Simulation summary

PBE predicts that Ru3LuB2 (P6/mmm) has a ΔH_f of -0.46 eV/atom.

r2SCAN+D4 predicts that Sb2Te2Se (R-3m) has a ΔH_f of -0.15 eV/atom.

r2SCAN predicts that DyFeGe2 (P21/m) has a ΔH_f of -0.48 eV/atom.

HSE06 gives ScBeLa3S7 (P6_3) a ΔH_f of -2.13 eV/atom.

r2SCAN gives CoVTaB5 (Amm2) a ΔH_f of -0.62 eV/atom.

r2SCAN+rVV10 predicts that AgAlS2 (R-3m) has a ΔH_f of -0.82 eV/atom.

PBE predicts that Mo3Si2 (P4/mbm) (spin-unpolarized) has a ΔH_f of -0.26 eV/atom.

r2SCAN+rVV10 gives SCl7B (R3m) a ΔH_f of -0.70 eV/atom.

PBE gives dicalcium germanide (Fm-3m) a ΔH_f of -0.60 eV/atom.

r2SCAN gives Sn3CoZr2Hf3 (P6_3/mcm) a ΔH_f of -0.48 eV/atom.

r2SCAN+U gives MnFeO2 (Pmc21) a ΔH_f of -1.67 eV/atom.

r2SCANh gives LiAlS2 (P-4m2) a ΔH_f of -1.48 eV/atom.

r2SCAN predicts that ThTe2Se (Pmmn) (spin-unpolarized) has a ΔH_f of -1.35 eV/atom.

r2SCAN gives PdNi2Mn3As3 (Amm2) a ΔH_f of -0.40 eV/atom.

r2SCAN gives AuRhMg2 (Fm-3m) a ΔH_f of -0.56 eV/atom.

r2SCAN+rVV10 gives CrBa2P2 (Ibam) a ΔH_f of -0.98 eV/atom.